* As2Ba5OP (space group Cmc21): r2SCAN+rVV10 formation energy per atom -1.61 eV atom⁻¹
* Ir7Sn6Ti4 (space group Im-3m): r2SCAN meta-GGA formation energy per atom -0.34 eV atom⁻¹
* GaMgSnY (space group Pmmm): r2SCAN meta-GGA formation energy per atom -0.51 eV atom⁻¹
* CrNiPd2 (space group P4/mmm): r2SCAN meta-GGA formation energy per atom -0.06 eV atom⁻¹
* Ce4N5Pu (space group I4/mmm): r2SCAN meta-GGA formation energy per atom -1.66 eV atom⁻¹
* Pb2TeO6 (space group P-31c): r2SCAN meta-GGA formation energy per atom -1.13 eV atom⁻¹
* CeLaO6Ti2 (space group Pmn21): r2SCAN+U formation energy per atom -3.57 eV atom⁻¹
* Al2SiSnSr3 (space group Imm2): r2SCAN meta-GGA formation energy per atom -0.54 eV atom⁻¹
* AgF6GaTl2 (space group Fm-3m): r2SCAN meta-GGA formation energy per atom -2.23 eV atom⁻¹
* Fe8Ni2Ge (space group C2/m): r2SCAN meta-GGA formation energy per atom -0.03 eV atom⁻¹
* BaAgAu2 (space group R-3m): r2SCAN meta-GGA formation energy per atom -0.55 eV atom⁻¹
* CsO18P6VZn (space group P1): r2SCAN+U formation energy per atom -2.44 eV atom⁻¹
* AcAuMg2 (space group Cmcm): r2SCAN meta-GGA formation energy per atom -0.53 eV atom⁻¹
* C10H8N2O4 (space group P21): r2SCAN+rVV10 formation energy per atom -0.23 eV atom⁻¹
* ScZr4Zn5 (space group P4/mmm): r2SCAN meta-GGA formation energy per atom -0.33 eV atom⁻¹
* AlGe2La6 (space group Immm): r2SCAN meta-GGA formation energy per atom -0.56 eV atom⁻¹
* AuGeP (space group R3m): r2SCAN meta-GGA formation energy per atom -0.13 eV atom⁻¹
* Fe4PdPt5 (space group P4/mmm): r2SCAN meta-GGA formation energy per atom -0.31 eV atom⁻¹
* Ga9Pd2Y3 (space group Immm): r2SCAN meta-GGA formation energy per atom -0.71 eV atom⁻¹
* OsC6N4H8Cl4 (space group P-1): r2SCAN+rVV10 formation energy per atom -0.22 eV atom⁻¹
* Fr2In4O7 (space group P-31m): r2SCAN meta-GGA formation energy per atom -1.67 eV atom⁻¹
* K3Bi(PO4)2 (space group P21/m): r2SCAN meta-GGA formation energy per atom -2.31 eV atom⁻¹
* Sc2MgPd4Ga (space group R-3m): r2SCAN meta-GGA formation energy per atom -0.85 eV atom⁻¹
* S2Sc4Sn (space group Cmcm): r2SCAN meta-GGA formation energy per atom -1.48 eV atom⁻¹